{"formula": "NbMoSe4", "sg": "P-6m2", "case": "Te substituting for Se (next to 3 Nb), 1 in 16", "xc": "PET-OMat-S (machine-learned potential)", "remark": "doubtful: it includes the strain energy of another functional's geometry", "substitution energy E_sub [eV]": 0.75}
{"formula": "As₂Br₃Cu₆P₃", "sg": "R3, rhombohedral", "case": "Si_As defect (site 1 of 2), 1 in 4", "xc": "PBE", "substitution energy E_sub [eV]": 0.29}